Calculated properties

formula; space group; case; functional; effective mass of electrons [m_e]
Pb₁₅Zr₁₆O₄₅(TeO₃); P1; -; r2SCAN, without spin-orbit coupling, over all directions; 0.45
Sr3As2S6; P21/c; -; r2SCAN, over all directions; 1.04
Ga(NH2)F2; P212121; -; r²SCAN; 0.49
CaMg7Ni2O10; C2/m; -; r2SCAN, without spin-orbit coupling, over all directions; 2.87
LuAlTe₃; Cmc2₁; carriers: electrons; HSE06 with spin-orbit coupling where it matters, over all directions; 0.42
KBiTiO₄; P2₁/c; -; r2SCAN+rVV10; 1.08
Cs₂AgI₃; Pnma; -; r2SCAN+rVV10; 0.38
Y2AgAlO5; P-6m2; -; r2SCAN, without spin-orbit coupling, over all directions; 0.81
LaBiAl₂O₆; Cmc2₁; -; r2SCAN, without spin-orbit coupling, over all directions; 1.50
Be2GaPN4; Pnma; -; r2SCAN, without spin-orbit coupling, over all directions; 0.42
TlGa₂(BO₃)₃; Cc; -; r2SCAN+rVV10; 0.58
Ga₂Al₅IrO₁₂; R3; -; HSE06 with spin-orbit coupling where it matters, over all directions; 0.40
Ca₂ZnO₃; Cmc2₁; -; r2SCAN, without spin-orbit coupling, over all directions; 0.43
Hf₂TiGeO₈; I4̄; -; r2SCAN+rVV10, without spin-orbit coupling, over all directions; 2.95
LiSrAs; P6₃/mmc; -; r2SCAN+rVV10, without spin-orbit coupling, over all directions; 0.45
Cs4AuI3; Im-3m; -; r2SCAN+rVV10; 0.43